Calculated properties

Formula & Symmetry & Theory & Wavelength (dip in reflectance) [nm] & Reflectance (dip in reflectance) [%] \\
\hline
AlTi4Hf & No. 65 & r2SCAN meta-GGA & 470 & 52 \\